## K2SCl4Br2 [I4/m], (101) surface, 22.7 Å film
HSEsol results
calculated min. direct gap: 2.620 eV

## ordered Ta<sub>0.25</sub>Nb<sub>0.75</sub>Ru [P4/mmm, tetragonal]
HSE results
D(E) averaged from about 0.2 eV below to about 0.2 eV above E<sub>F</sub>: 0.705 states/eV per atom

## CoPt<sub>3</sub>(100) [I4/mmm, tetragonal], 5.7 Å thin film
r²SCAN results
calculated band gap E<sub>g</sub>: 0.00 eV

## Ti<sub>5</sub>Ga<sub>3</sub> [C2/c, monoclinic], V<sub>Ti</sub><sup>×</sup> (6-fold site), simulation box of 32 atoms
GGA-PBEsol results
remark: doubtful: it relaxed to a cell whose proportions differ from the given one's by over 8%
D(E) averaged from about 0.4 eV below to about 0.4 eV above E<sub>F</sub>: 1.119 states/eV per atom
spin polarization near the Fermi level: -3.28 %
net spin magnetic moment per cell: 6.905 μ_B
largest atomic spin magnetic moment: 0.480 μ_B

## Cs<sub>2</sub>AcYS<sub>4</sub> [P2/m, monoclinic], Br<sub>S</sub> (next to 2 Ac and 1 Y), site fraction 1/16
GGA-PBEsol results
remark: doubtful
net spin magnetic moment per cell: 0.315 μ_B
largest atomic spin magnetic moment: 0.013 μ_B

## orthorhombic AgGaS<sub>2</sub>, Cl<sub>S</sub> (site 2 of 2), site fraction 1/16
r²SCAN results
net spin magnetic moment per cell: 1 μ_B
largest atomic spin magnetic moment: 0.253 μ_B

## ordered CdS<sub>0.5</sub>Te<sub>0.5</sub>(100) [Pmn2<sub>1</sub>, orthorhombic], 13.1 Å thin film
r²SCAN+D3(BJ) results
ionization energy: 5.84 eV

## Pd<sub>3</sub>Au<sub>4</sub>Cu(010) [C2/m, monoclinic], 6.0 Å thin film
HSE results
electron work function: 5.32 eV